First-principles data

Crystal	Space group	Theory	Result
rubidium potassium technetium fluoride (RbKTcF6)	P-31c	r2SCAN	EFG tensor eigenvalue Vzz for Rb 2.55 ×10²¹ V/m²; asymmetry parameter of the electric field gradient at Rb 0.00; magnitude of the Rb quadrupole coupling constant 8.22 MHz; maximum rubidium nuclear quadrupole resonance (NQR) frequency 4.11 MHz; EFG tensor eigenvalue Vzz for K 3.25 ×10²¹ V/m²; asymmetry parameter of the electric field gradient at K 0.00
strontium ruthenium osmium phosphide (SrRuOsP2)	I-4m2	r2SCAN	real part of the dielectric function at 633 nm 5.2; imaginary permittivity ε″ at 633 nm 13
Na2ZnMnO4	P2/m	r²SCAN+U	EFG tensor eigenvalue Vzz for Zn 6.77 ×10²¹ V/m²; asymmetry parameter of the electric field gradient at Zn 0.08; magnitude of the Zn quadrupole coupling constant 20.0 MHz; maximum zinc nuclear quadrupole resonance (NQR) frequency 5.98 MHz; EFG tensor eigenvalue Vzz for Mn -5.52 ×10²¹ V/m²; asymmetry parameter of the electric field gradient at Mn 0.40
CdSeO3·H2O	Pnma	r²SCAN+rVV10	calculated volume deformation potential of the minimum direct band gap -0.87 eV; inverse volume compressibility 26.3 GPa
lanthanum molybdenum oxide (La2MoO5)	P4/m	r²SCAN+U	hull distance 49 meV per atom; ρ 6.14 g/cm3
Ca3Rh2 intermetallic	R-3	r2SCAN	spectral position of the reflectivity minimum 440 nm; R at the reflectance dip 45 %
SrLa4Al4TiO15	Cmmm	r2SCAN	effective mass of holes in the a direction 1.5 m_e; hole effective mass along b 1.7 m_e; mh* along c 2.5 m_e
barium iridium germanide (BaIr2Ge2)	I4/mmm	r2SCAN	C11 192 GPa; C12 68.6 GPa; C13 52.0 GPa; C33 69.6 GPa; C44 49.0 GPa; C66 83.1 GPa
MgNiZn2 intermetallic	I4/mmm	r2SCAN	ratio of absorption cross-section to particle volume for a small sphere suspended in water at wavelengths of 400 to 700 nm 11 μm²/μm³; ratio of absorption cross-section to particle volume for a small sphere suspended in water at wavelengths of 700 to 1350 nm 4.5 μm²/μm³
strontium lead selenide (SrPb4Se5)	Immm	r²SCAN+rVV10	electron band mass 0.35 m_e
W2Ga5	P4/mbm	r2SCAN	colour parameter L* 79; a* coordinate in CIELAB color space -1; yellowness (b*) 7; CIE 1976 a,b chroma 7
Na2NiSi4O10	P-1	r²SCAN+U	formation energy per atom -2.7 eV atom⁻¹
YPt2Al9	I41/amd	r2SCAN	volume 17 Å3/atom
Cs2TiGe3O9	P63/m	HSE06	calculated smallest valence-to-conduction band separation at the same k-point 5.00 eV; calculated Eg (with SOC) 4.93 eV
gadolinium nickel arsenide (GdNi2As2)	I4/mmm	r2SCAN	width of the hyperbolic region 0.00 eV; ⟨ε2^inter⟩ (800–2500 nm) 34
Mg3Zn4 intermetallic	P63/m	r2SCAN	Zn–Zn nearest-neighbor distance 2.76 Å; minimum magnesium–zinc bond distance d_min 2.78 Å
BaSrNiGa	R3m	r²SCAN+rVV10	calculated E_gap 0.0 eV
211 MAX phase vanadium aluminium carbide	-	r2SCAN	colour parameter L* 73; a* coordinate in CIELAB color space -3; yellowness (b*) -4; CIE 1976 a,b chroma 5
ScMn4Al8 intermetallic	I4/mmm	r2SCAN	unscreened Drude ħω_p 2.69 eV; lowest principal unscreened plasma frequency 2.31 eV; lowest plasmon energy ħω_pl 17.43 eV; −Re(ε)/Im(ε) at a wavelength of 633 nm 0.01; fraction of incident sunlight absorbed by an opaque specimen 42 %; T_vis of a 10 nm film 21 %
zirconium tantalum telluride (ZrTaTe4)	P-3m1	r²SCAN+rVV10	volume 29 Å3/atom
Ca3Cu2Ga9 intermetallic	Immm	r2SCAN	width of the hyperbolic region 0.00 eV; ⟨ε2^inter⟩ (800–2500 nm) 42
strontium manganese fluoride (SrMnF6)	R-3m	r²SCAN+U	net magnetization 0.4 μB per atom
La3Ir7Zn2	R-3m	r2SCAN	calculated Eg (with SOC) 0.00 eV
LiTlNpSe3	Cmcm	HSE06	calculated E_gap 1.5 eV